When VCo$_{8}$ (space group I4/mmm) is calculated with DFT (r2SCAN), the reflectance (450 nm) is 57 %, the reflectance (550 nm) is 62 %, the reflectance (633 nm) is 65 % and the reflectance (650 nm) is 66 %.
We ran DFT (r2SCAN) on Ba$_{2}$Ag$_{2}$Zn$_{15}$ (space group R-3m) and found that its reflectance (450 nm) is 71 %, its reflectance (550 nm) is 70 %, its reflectance (633 nm) is 69 % and its reflectance (650 nm) is 69 %.